{"compound": "shorted capacitor of wurtzite Al0.67Sc0.33N (0001) on Pt(111) and under Nb-ended NbN(111)", "system": "8 cation planes thick, ordered alloy with zigzag chains of the rarer cation, fcc Pt and rock-salt NbN strained to fit the film, abrupt single-domain model, polarized away from the top interface, at the interface that the polarization points away from", "method": "r2SCAN+rVV10", "remark": "not checked against measurements; the top electrode is strained by up to 5.0%", "area-normalised count of contacts from film nitrogen to electrode niobium [per nm²]": 10.9, "minimum d(N–Nb) across the interface (film N, electrode Nb) [Å]": 2.04, "⟨d⟩ of N(film)–Nb(electrode) contacts [Å]": 2.11, "area-normalised count of contacts from film aluminum to electrode niobium [per nm²]": 21.7, "minimum d(Al–Nb) across the interface (film Al, electrode Nb) [Å]": 3.14, "⟨d⟩ of Al(film)–Nb(electrode) contacts [Å]": 3.25}